Simulation summary

According to r2SCAN, Mn3Ir (space group P4/mmm) has an ε_2^inter(0.5 eV) of 22, an ε_2^inter(0.75 eV) of 24, an ε_2^inter(1 eV) of 19, an ε_2^inter(1.25 eV) of 26, an ε_2^inter(1.5 eV) of 40 and an ε_2^inter(2 eV) of 33.